{"formula": "PrFe2GeC", "sg": "Cmcm, No. 63", "case": "(112) facet", "xc": "r2SCAN", "adsorption energy E_ads of H at the r2SCAN level [eV]": -1.026, "E_ads of CO (r2SCAN) [eV]": -2.41, "r²SCAN adsorption energy difference ΔE_H − ΔE_CO [eV]": 1.38}
{"formula": "L10 FeNi", "sg": "P4/mmm, No. 123", "case": "(101) facet", "xc": "r2SCAN", "adsorption energy E_ads of H at the r2SCAN level [eV]": -0.63, "E_ads of CO (r2SCAN) [eV]": -1.582, "r²SCAN adsorption energy difference ΔE_H − ΔE_CO [eV]": 0.95}
{"formula": "RbZr4S8", "sg": "R-3m, No. 166", "case": "(0001) facet", "xc": "r2SCAN", "adsorption energy E_ads of H at the r2SCAN level [eV]": 1.07, "E_ads of OH (r2SCAN) [eV]": 0.194, "r²SCAN adsorption energy difference ΔE_H − ΔE_OH [eV]": 0.87}
{"formula": "W2Si", "sg": "Fddd, No. 70", "xc": "r2SCAN", "adsorption energy E_ads of H at the r2SCAN level [eV]": -0.85, "hydrogen adsorption energy minus chlorine adsorption energy with the r2SCAN meta-GGA functional [eV]": 1.12}
{"formula": "Zr6ON2", "sg": "Pnnm", "xc": "r2SCAN", "adsorption energy E_ads of H at the r2SCAN level [eV]": -1.434}
{"formula": "PtAsS", "sg": "P213, No. 198", "case": "(100) facet", "xc": "r2SCAN", "adsorption energy E_ads of H at the r2SCAN level [eV]": -0.312, "E_ads of CO (r2SCAN) [eV]": -0.34, "r²SCAN adsorption energy difference ΔE_H − ΔE_CO [eV]": 0.02}
{"formula": "ScZr3", "sg": "Pm-3m", "case": "(111) surface, slab: large", "xc": "r2SCAN", "adsorption energy E_ads of H at the r2SCAN level [eV]": -1.19}
{"formula": "HfZr4N4", "sg": "I4/m, No. 87", "case": "(001) facet", "xc": "r2SCAN", "adsorption energy E_ads of H at the r2SCAN level [eV]": -0.69}